crystal & space group & case & theory & remark & result \\
\hline
amorphous InGaZnO4 of low density (5.53 g/cm³) & - & Zn atom (bonded to 4 O; 3.97 Å from the defect) at an O vacancy holding one H (charge +1; as H on metal; the missing O was bonded to 1 In and 2 Zn; nearest metals Zn at 1.5 Å, Zn at 1.6 Å, In at 2.5 Å, Ga at 2.9 Å and Zn at 3.4 Å) & r2SCAN & such values missed their lab check; a learned potential made the glass & ⁶⁷Zn NMR quadrupolar coupling parameter C_Q 19.5 MHz; η$_{Q}$ 0.85 \\
GaAs & - & boron–vacancy defect pair (B$_{\mathrm{Ga}}$–V$_{\mathrm{As}}$), charge +1, atom: As with 1 B at 2.05 Å and 3 Ga at 2.51 to 2.52 Å, 2.1 Å from the defect & PBEsol ΔSCF on r2SCAN geometries & such values missed their lab check; one k-point can split like atoms by about 0.3 eV & binding-energy shift of the As 3d photoemission peak from its position in the defect-free material 0.47 eV \\
reaction Ti(CH3)Cl3(g) + 3 Al(CH3)3(g) → Al3Ti(s) + 7/2 C2H6(g) + 3 CH3Cl(g) & - & - & ωB97M(2) with measured sublimation enthalpies and rev-vdW-DF2's formation energy of the solid & the same calculation in ωB97M-V missed its lab check & 298 K reaction enthalpy 0.72 eV \\
amorphous-phase Al$_{2}$O$_{3}$, θ(F) = 7.2 nm⁻² & - & reaction Al(C2H5)* + F* + Zn(C2H5)2(g) → Al(C2H5)2* + ZnF(C2H5)(g) at a top Al atom (originally bonded to 2 O and 2 F), 1.11 nm² surface cell & rev-vdW-DF2//r2SCAN+rVV10 & not checked against measurements; a state may be metastable; one patch of a glass that a learned potential made; the surface is metastable, as it has a lower form & ligand uptake energy (negative = exothermic) 1.03 eV \\
RuAl(110) (clean surface) & - & surface Ru atom (bonded to 6 Al and 4 Ru, and to Si of the adsorbate; level with the adsorbate-free surface's top heavy atom) beside reacted SiI4 (split into ISi (on Ru) and 3 × I (on Ru)), adsorbate coverage of 1.00 per nm² & RPBE ΔSCF on r2SCAN+rVV10 geometries & its lab check passed, but had no case like this; its calibration, in a metal, may not carry over; other products may be lower & BE(Ru 3d5/2) relative to the Fermi edge with single-line experimental calibration 278.86 eV \\
RuCp2 adsorbed on hydroxylated bixbyite In2O3(111), with 3.4 bridging OH per nm² & - & not dissociated, surface concentration 0.56E14 cm-2 & r2SCAN+rVV10 & not checked against measurements & E$_{ad}$ (negative values indicate attraction to the surface) -0.97 eV \\
C & Fd-3m & interstitial Cl, in the lowest form on its migration path & PBEsol & the same calculation in r2SCAN missed its lab check & lowest principal elastic dipole moment at charge +1 and E$_{F}$ = E$_{v}$ (positive sign: defect expands the lattice) 23.8 eV; P$_{2}$ (principal elastic dipole components ordered P$_{1}$ ≤ P$_{2}$ ≤ P$_{3}$, positive = expansive), q = +1, E$_{F}$ = E$_{VBM}$ 34.6 eV; highest principal component of the elastic dipole tensor, P$_{max}$ (charge state +1, Fermi level at the valence band maximum, positive for expansion of the host) 92.0 eV \\
β-Si$_{3}$N$_{4}$ & - & titanium in an interstitial position, spin magnetic moments of 3 and 2 μB in charge states +1 and 0, respectively & DD-r2SCAN & one charge is never the lowest (negative U); such values missed their lab check & relaxation energy in charge state +1, from the equilibrium geometry of charge state 0 0.93 eV; Huang–Rhys factor in charge state +1, starting from the geometry of charge state 0 15; effective vibrational quantum ħΩ at charge +1 along the generalized coordinate Q between charge states +1 and 0 52 meV; relaxation energy in charge state 0, from the equilibrium geometry of charge state +1 0.58 eV; Huang–Rhys factor in charge state 0, starting from the geometry of charge state +1 11; effective vibrational quantum ħΩ at charge 0 along the generalized coordinate Q between charge states +1 and 0 40 meV \\
Ti(NMe2)4 adsorbed on Ir(111), with a quarter layer of O in fcc hollows (2×2) & - & not dissociated, surface concentration 0.98E14 cm-2 & r2SCAN+rVV10 & partly dissociated, with a bond stretched by over 18% & slab deformation energy 0.73 eV; E(adsorbate in adsorbed geometry) − E(relaxed free adsorbate) 3.59 eV; interaction energy between the deformed adsorbate and the deformed surface -7.40 eV; dispersion component of the adsorption energy from the nonlocal correlation functional -1.48 eV \\
gaseous S2Cl2 & - & name: disulfur dichloride & PBE0-D3(BJ)//ωB97X-D3(BJ) & not checked against measurements & EA_vert 0.61 eV; vertical photodetachment energy of the anion 3.38 eV \\
AlN & No. 186 & PKA on the Al sublattice, wurtzite structure, bonded to 4 N, 192-atom cell at 0 K, kicked along [0.78 0.11 -0.89 -1], 52° from pointing at a bonded neighbour, on a line that passes 1.0 Å from the Al atom 4.2 Å ahead & r2SCAN molecular dynamics & - & highest kinetic energy reached by any atom except the primary knock-on atom after a recoil of 11.9 eV 1.2 eV; highest kinetic energy reached by any atom except the primary knock-on atom after a recoil of 14.3 eV 1.9 eV; highest kinetic energy reached by any atom except the primary knock-on atom after a recoil of 17.2 eV 1.6 eV; highest kinetic energy reached by any atom except the primary knock-on atom after a recoil of 20.6 eV 1.7 eV; highest kinetic energy reached by any atom except the primary knock-on atom after a recoil of 24.8 eV 2.1 eV; highest kinetic energy reached by any atom except the primary knock-on atom after a recoil of 29.7 eV 3.0 eV \\
the gas-phase protolysis TiI4 + HCl → TiClI3 + HI & - & - & transition-state theory with Eckart tunneling on ωB97M-V//ωB97X-D3(BJ) & this method missed its lab check on rates & decadic logarithm of the reaction rate constant in cm³ per molecule per second at 100 °C in the high-pressure limit -20.8; decadic logarithm of the reaction rate constant in cm³ per molecule per second at 200 °C in the high-pressure limit -18.9; decadic logarithm of the reaction rate constant in cm³ per molecule per second at 300 °C in the high-pressure limit -17.6; decadic logarithm of the reaction rate constant in cm³ per molecule per second at 400 °C in the high-pressure limit -16.7 \\
OSG (SiCOH) with one methyl group per three Si atoms (modeled as Si$_{30}$C$_{10}$O$_{55}$H$_{30}$) & - & one Cl2 molecule, bottleneck site of one supercell, within a ring formed by 13 Si and 13 O atoms, centred 1.66 Å from the closest atom of the undistorted network, shortest contact Cl···H = 2.61 Å & r2SCAN+rVV10 & not checked against measurements; the glass is a bond-switching model; a lower path may be missing & permeation barrier (highest point on the lowest-barrier path through the glass, relative to the free gas) 0.65 eV; E$_{a}$ for diffusion (highest transition state on the easiest route through the glass vs. the most stable site) 1.20 eV; zero-point contribution to the permeation barrier 0.03 eV \\
amorphous indium gallium zinc oxide with an atomic ratio of In:Ga:Zn = 1:2:1 & - & Ga atom (bonded to 4 O; to 5 O without the defect; 2.25 Å from the defect) at an O vacancy (charge +2; the missing O was bonded to 3 Ga; nearest metals Ga at 2.0 Å, Ga at 2.1 Å, Ga at 2.2 Å, Zn at 2.7 Å and Zn at 3.1 Å) & HSE06 on r2SCAN geometries & such values missed their lab check; a learned potential made the glass & ⁷¹Ga quadrupolar coupling constant C_Q 26.3 MHz \\
the reaction Ta(NH2)Cl5* → Ta(NH)Cl5* + H* on N-terminated ε-TaN(10-11) & - & - & rev-vdW-DF2 & this method missed its lab check & forward activation barrier from the adsorbed reactant 0.49 eV \\
LiNbO$_{3}$ & No. 161 & LiNbO$_{3}$-type crystal, 1D strain normal to (10$\bar{1}$0), transverse cell dimensions held constant & RPBE & - & true stress at 1.2% elongation 1.67 GPa; true stress at 3% elongation 3.55 GPa; true stress at 3.8% elongation 4.06 GPa; true stress at 4.5% elongation 4.28 GPa; true stress at 5.2% elongation 4.17 GPa; true stress at 6% elongation 4.01 GPa \\